DFT results

triclinic V4Re2Si4O25 (P-1, no. 2) by r²SCAN+rVV10 → shear modulus μ 12 GPa, tensile modulus 32 GPa